Simulation summary

Within rVV10, IrSnS$_4$ (C2/m) is found to have a lowest zone-centre optic mode frequency (negative when imaginary) of 56.68 1/cm.